Simulation summary

Formula & Space group & Theory & Result \\
\hline
CoNb$_{2}$Si$_{2}$ & C2/m, monoclinic & DFT-r2SCAN & elastic tensor component C$_{44}$ 147 GPa; elastic tensor component C$_{55}$ 123 GPa; elastic tensor component C$_{66}$ 140 GPa; elastic tensor component C$_{15}$ 9.4 GPa; elastic tensor component C$_{25}$ -1.1 GPa; elastic tensor component C$_{35}$ 5.2 GPa \\
IrMg$_{2}$Zn & Cmcm, orthorhombic & DFT-r2SCAN & unscreened plasma frequency 4.33 eV; root mean square (RMS) electron velocity on the Fermi surface 5.97 ×10⁵ m/s; figure of merit ρ$_{0λ}$ 16.6 ×10⁻¹⁶ Ω m²; min. plasma freq. 3.12 eV; ω$_{p}$,max 5.04 eV; product of bulk resistivity and mean free path (ρ$_{0λ}$) along the optimal axis 12.5 ×10⁻¹⁶ Ω m² \\
ordered Zr$_{0.5}$Ti$_{0.5}$Nb$_{7}$ & Cmmm, orthorhombic & DFT-r2SCAN & reflectance at 450 nm 54 %; reflectance at 550 nm 53 %; reflectance at 633 nm 57 %; reflectance at 650 nm 58 % \\
AlCr$_{4}$W & F$\bar{4}$3m, cubic & DFT-r2SCAN & elastic tensor component C$_{11}$ 386 GPa; elastic tensor component C$_{12}$ 183 GPa; elastic tensor component C$_{44}$ 122 GPa \\